{"compound": "amorphous HfO2 with 6.7 OH per nm²", "system": "benzaldehyde adsorbed, 1.19 nm² cell", "method": "ωB97M-V//r2SCAN+rVV10", "remark": "not checked against measurements; one patch of a glass that a learned potential made", "energy of molecular adsorption, with negative values meaning bound [eV]": -1.48}
{"compound": "clean (111) surface of copper", "system": "RuO4 adsorbed on a full inhibitor layer of 1,2,4-triazole (bound by triazole → C2H2N3* + ½ H2; 5.4 per nm²), 1.48 nm² supercell", "method": "r2SCAN+rVV10", "remark": "not checked against measurements; it binds more strongly between the inhibitors", "energy of molecular adsorption, with negative values meaning bound [eV]": -0.48}
{"compound": "TiN(100) (clean surface)", "system": "tricarbonyl(2,3-dimethylbutadiene)ruthenium adsorbed on a full inhibitor layer of butylphosphonic acid (bound by BuPO3H2 → PC4H10O3* + ½ H2; 5.6 per nm²), 1.78 nm² supercell", "method": "optB88-vdW//r2SCAN+rVV10", "remark": "not checked against measurements", "energy of molecular adsorption, with negative values meaning bound [eV]": -0.61}
{"compound": "amorphous Al2O3 with 7.2 OH per 100 Å² of surface", "system": "MoO2Cl2 adsorbed on a full inhibitor layer of pyridine (bound by pyridine → pyridine*; 0.9 per nm²), 1.11 nm² supercell", "method": "r2SCAN+rVV10", "remark": "not checked against measurements; one patch of a glass that a learned potential made; the slab has a lower form", "energy of molecular adsorption, with negative values meaning bound [eV]": -1.77}